First-principles data

ligand exchange between PtF6 and SiH3N(CH3)2 to give Pt(N(CH3)2)F5 and SiH3F in the gas phase was studied in ωB97X-D3(BJ), where its Pt–F bond distance (reacting bond, first reactant) equals 1.82 angstrom, its Mayer bond order of the reacting Pt-F bond in the first reactant equals 0.93, its Hirshfeld atomic charge on platinum in reactant 1 equals 1.05 e, its separation between the Si and N atoms of the second reactant's reacting bond equals 1.72 angstrom, its Mayer bond order of the reacting Si-N bond in the second reactant equals 1.11 and its Hirshfeld atomic charge q(Si) in the second reactant equals 0.34 e.